DFT results

* gaseous AlF3(py)⁻, doublet, anion of: trifluoro(pyridine)aluminium: ωB97X-D3(BJ) Al Hirshfeld charge 0.56 e, charge on each fluorine atom by Hirshfeld partitioning -0.36 e, Hirshfeld charge on the pyridine ligand -0.47 e, Al Hirshfeld spin population 0.02, integrated spin density on each F atom (Hirshfeld partitioning) 0.00, Hirshfeld spin population on the pyridine ligand 0.97
* gaseous WO2(OMe)2, name: dimethoxodioxotungsten: r2SCAN-D4//ωB97X-D3(BJ) (remark: not checked against measurements) ionization energy without geometry relaxation 10.13 eV, first adiabatic ionization energy 9.84 eV, AEA 0.73 eV, vertical detachment energy (VDE) of the anion 1.97 eV
* bulk diffusion of O in fcc Rh: GGA-PBEsol (remark: the same calculation in r2SCAN missed its lab check) excess energy of O on a substitutional site over the most favorable O configuration there 0.25 eV, relative stability of the O interstitial (energy above the lowest-energy O state there) 0.00 eV
* SiMe2(NMe2)2 adsorbed on fluorinated monoclinic ZrO2(-111), with 18.0 F per nm², non-dissociative adsorption, θ = 0.75 nm⁻²: HSE06-D3//r2SCAN+rVV10 (remark: not checked against measurements; the surface is metastable, as it has a lower form; a bond of the surface opens) adsorption energy (negative if bound) -1.98 eV
* the gas-phase dissociation HfBr(NMe2) → HfBr + NMe2: ωB97M-V//ωB97X-D3(BJ) (remark: not checked against measurements; the spin-orbit correction may lower a closed shell slightly too much) bond dissociation energy at 0 K 4.06 eV
* clean Cu(111) surface after uptake of 13.7 Cl atoms/nm², reaction HCl(g) → Cl(surface) + 1/2 H2(g), simulation cell with a 0.66 nm² cross-section parallel to the surface: rev-vdW-DF2//r2SCAN+rVV10 (remark: r2SCAN+rVV10 missed its lab check; a rebuilt layer, which a real surface needn't reach) mean energy of reaction for building up this coverage from zero -0.54 eV
* C11b MoSi2(110) / 4 atomic planes of bcc Mo(110) / C11b MoSi2(110) junction, written from the bottom layer up, lattice-matched with 4:10:4 surface cells, strains up to 0.9%, close-packed rows misoriented by 4° at the lower interface and 4° at the upper: RPBE (remark: the same calculation in r2SCAN missed its lab check; an idealized interface) work of adhesion (W_adh) of the upper MoSi2 to the Mo interlayer 3.75 J/m2
* gas-phase ion-pair formation e⁻ + TeMe(SH) → Te(SH)⁻ + CH3⁺ + e⁻: r2SCAN-D4//ωB97X-D3(BJ) (remark: not checked against measurements) thermochemical threshold at 0 K 10.19 eV
* Ga-Lu co-doped wurtzite AlN with 16.7% Ga and 16.7% Lu on the cation sites, stress-free, Al32Ga8Lu8N48 SQS supercell, one configuration, monodomain: r2SCAN+rVV10 (remark: not checked against measurements) piezoelectric constant e33 1.69 C/m², piezoelectric constant e31 -0.62 C/m², piezoelectric constant e15 -0.32 C/m², e31,f -1.30 C/m²
* a-InGaZnO4 cooled at a rate of 3 × 10¹² K/s, O atom (bonded to 1 In and 3 Zn; 3.65 Å from the defect) at interstitial H (charge +1; as a hydroxyl; nearest metals Ga at 2.5 Å, Zn at 2.7 Å, Zn at 2.7 Å, In at 2.8 Å and Zn at 2.8 Å): r²SCAN (remark: such values missed their lab check; a learned potential made the glass) ¹⁷O C_Q -1.76 MHz, EFG tensor asymmetry 0.61
* gaseous CF3C≡CF, name: tetrafluoropropyne: binary-encounter-Bethe (BEB) theory on Hartree-Fock orbitals with an ωB97M-V threshold maximum total EI cross section 8.09 Å²
* dangling bond on a Si atom with two Si-Ge bonds and one Si-Si bond near the interface of a HfO2/SiO2 gate stack on Si0.75Ge0.25(001) pseudomorphically strained to Si, 0.6 Å into the Si0.75Ge0.25 from interface 4, the lower (001) face of Si0.75Ge0.25 against SiO2, total charge 0, reaction: Si• + HCl → Si-Cl + H: r²SCAN (remark: one path at one site in one model; a route with other bond changes is lower; the released atom ends up bonded, not free; not checked against measurements) ΔE‡ (forward) 0.38 eV, ETS − EFS 0.82 eV
* C (Fd-3m), Cl on C's site, charge +2, spin 1/2, about C3v symmetry, nucleus: C with 4 C at 1.51 to 1.55 Å, 4.29 Å from the atom with the most spin, mean of 3 alike: DD-PBE0 on HSE06 geometries A_iso(¹³C) 8.54 MHz, anisotropic ¹³C HFC A_aniso (A∥ = A_iso + 2A_aniso) 0.49 MHz, spin-up minus spin-down electron count in the atom's Voronoi cell 0.007 electrons
* Te segregated at the Σ5 (210)[001] symmetric tilt grain boundary in fcc Ag, solute at the most compressed Ag site of the GB, 1 atom per 0.75 nm²: r²SCAN (remark: this method missed its lab check) solute binding energy relative to a substitutional site in bulk Ag, negative if bound -0.20 eV
* gas-phase reaction Mg(OEt)2 + NH3 → Mg(NH2)(OEt) + EtOH: r2SCAN-D4//PBE0-D3(BJ) (remark: not checked against measurements; the saddle lies below the separated products; the reactants first form a complex; the barrier from the reactants' complex may be much higher) apparent enthalpy barrier of the single step at 298 K, relative to infinitely separated reactants -44.3 kJ/mol
* gas-phase reaction Si(OH)(OtBu)3 + NH3 → Si(NH2)(OH)(OtBu)2 + tBuOH: transition-state theory on r2SCAN-D4//PBE0-D3(BJ) (remark: not checked against measurements; the barrier from the reactants' complex may be much higher) base-10 logarithm of the per-molecule reaction rate in s⁻¹ at 200 °C and p(co-reactant) = 100 Pa -12.0, base-10 logarithm of the per-molecule reaction rate in s⁻¹ at 300 °C and p(co-reactant) = 100 Pa -9.6, base-10 logarithm of the per-molecule reaction rate in s⁻¹ at 400 °C and p(co-reactant) = 100 Pa -7.9
* the gas-phase dissociative electron attachment e⁻ + Fe(CO)4(NCMe) → Fe(CO)3(NCMe)⁻ + CO, NCMe: acetonitrile: B2GP-PLYP-D3(BJ)//ωB97X-D3(BJ) (remark: not checked against measurements; the double hybrid and the other functionals disagree; spin-contaminated) thermochemical threshold at 0 K 2.53 eV
* beta-Ni4Mo, structure optimized with r2SCAN: r2SCAN + SOC a-axis ρ₀λ figure of merit in the constant-mean-free-path approximation 12.3 ×10⁻¹⁶ Ω m², resistivity–mean free path product for transport along c, constant-λ approximation 8.93 ×10⁻¹⁶ Ω m², ρ0λ from the directionally averaged conductivity in the constant-mean-free-path approximation 10.9 ×10⁻¹⁶ Ω m²
* PbSnO3 (ilmenite type), at equilibrium lattice parameters: GGA-PBEsol (remark: not checked against measurements; the ilmenite-type cell's phonons weren't tested) E − E_perovskite -160.2 meV per formula unit
* hexagonal La2O3 (P-3m1), Rh on La's site: r2SCAN with HSE06 band edges (remark: less sure for a partly filled d or f shell; r2SCAN misplaces the host's 4f levels; the carriers may be the host's own; a charge may not be stable; the host's gap may be too narrow) transition level (3+/5+) above Ev 0.64 eV, transition level (3+/5+) below Ec 4.64 eV
* amorphous Si3N4, surface groups: 4.3 NH2/nm² + 4.3 NH/nm², reaction [C2HN3]H* + RuO4 → [C2HN3]ORuO2(OH)* at a full inhibitor layer of 1,2,4-triazole (bound by triazole + NH2* → C2H2N3* + NH3; 3.4 per nm²), less one molecule per cell,, cell footprint 1.16 nm²: rev-vdW-DF2//r2SCAN+rVV10 (remark: not checked against measurements; its edge-sharing tetrahedra may be unusually reactive; one patch of a glass that a learned potential made; the slab has a lower form) transition-state energy referenced to the reactants at infinite separation 0.61 eV, activation energy from the adsorbed state 1.13 eV, final-state energy with products adsorbed, relative to reactants at infinite separation -1.19 eV
* a 5-layer stack of BN in Ab Bc Ca Ab Bc stacking, sites lettered from the bottom, anions in capitals: optB86b-vdW (remark: not checked against measurements) valence band edge Ev relative to the vacuum above the top surface -5.431 eV, vacuum-aligned CBM (top-side vacuum reference) -1.553 eV
* polar orthorhombic (Pca21) Hf0.5Zr0.5O2 with Ta on 6.25% of the cation sites and N on 3.12% of the anion sites, no applied stress, Hf15Zr15Ta2O62N2 quasirandom supercell (one configuration), homogeneous reversal via polar-spacer layer interchange: r2SCAN+rVV10 (remark: not checked against measurements) energy difference between the reversed and initial states at fixed dopant positions 14.9 meV per formula unit, ferroelectric polarization Ps along c, half of the total reversal 2P_s 53.8 μC/cm²
* HfSiO4 (I41/amd), vacancy of O, charge -3, spin 1/2, about Cs symmetry, nucleus: O with 1 Si at 1.77 Å and 2 Hf at 2.09 to 2.20 Å, 3.76 Å from the atom with the most spin: r2SCAN on HSE06 geometries (remark: the state is in doubt; in a test radical the isotropic part was over 25% off the all-electron value) isotropic ¹⁷O hyperfine constant A_iso 1.23 MHz, oxygen-17 anisotropic hyperfine constant b, defined by A∥ = a + 2b -1.40 MHz
* amorphous Al2O3 with 7.2 OH/nm², diethyl disulfide adsorbed, cell footprint 1.11 nm²: transition-state theory on rev-vdW-DF2//r2SCAN+rVV10 (remark: not checked against measurements; one patch of a glass that a learned potential made; the slab has a lower form) Arrhenius E_des for intact molecular desorption at 250 °C 0.90 eV, log10(k_des/s⁻¹) for molecular desorption at 150 °C 6.5, log10(k_des/s⁻¹) for molecular desorption at 250 °C 8.6, log10(k_des/s⁻¹) for molecular desorption at 350 °C 10.0, log10(k_des/s⁻¹) for molecular desorption at 450 °C 11.0
* gaseous LuCl⁻, anion of: lutetium monochloride: ωB97M-V//ωB97X-D3(BJ) (remark: more diffuse functions might bind the anion more) ground-state spin multiplicity (2S + 1) 2
* bare TiC(100) slab, reaction SiMe3(NMe2) → C5H14NSi* + H* (by C-H scission; SiMe3(NMe2) = (dimethylamino)trimethylsilane), in-plane cell area 1.21 nm², pressure of the gas 10 Pa: transition-state theory on rev-vdW-DF2//r2SCAN+rVV10 (remark: this method missed its lab check on sticking probabilities; the product can fall back, so it assumes a further step that takes 1 s; with estimated vibrations) lg(r_net / s⁻¹) per site, competing pathways excluded, T = 150 °C -17.1, lg(r_net / s⁻¹) per site, competing pathways excluded, T = 250 °C -16.9, lg(r_net / s⁻¹) per site, competing pathways excluded, T = 350 °C -16.7, lg(r_net / s⁻¹) per site, competing pathways excluded, T = 450 °C -16.6
* zinc-blende ZnS(110) with 1 ML of H2S (one per surface Zn), one-third dissociated into SH and H, band of the wag of SH2 bonded to Zn (mixed with the bend of SH bonded to Zn; rock of SH2 bonded to Zn; the higher in wavenumber of 2 such; one mode per cell), cell covering 1.2 square nanometres: r2SCAN+rVV10 (remark: not checked against measurements) IIR per cell (E ⊥ surface) 0.1 km/mol
* the reaction H2O* + O* → 2 OH* on Si-terminated NiSi2(111): optB88-vdW//rev-vdW-DF2 (remark: not checked against measurements) energy change of the surface reaction, each species adsorbed on its own -1.94 eV
* gas-phase reaction AlHBr2 → AlHBr + Br: r2SCAN-D4//PBE0-D3(BJ) (remark: not checked against measurements) bond dissociation enthalpy (BDE) at 298 K 413.8 kJ/mol
* Zn-Ti co-doped wurtzite GaN with 25% Zn and 25% Ti on the cation sites, zero external stress, random alloy modelled by one Ga24Zn12Ti12N48 SQS: HSE (remark: this method missed its lab check) calculated band gap Eg (counting any defect levels) 2.48 eV
* (101)-oriented α-cristobalite SiO2 with 4.9 single surface silanol groups per square nanometer, etch step (*O)2(*S)SiF + HF(g) + H2O(g) → (*O)2SiF2 + *SH + H2O(g) (HF breaking the Si-S back bond, with H2O as the proton's relay; S in place of one of the site's O neighbours), computational cell spanning 1.63 nm² in the surface plane: HSE06-D3(BJ)//r2SCAN+rVV10 vacuum-aligned lowest unoccupied level of the product slab, free of gaseous products -1.41 eV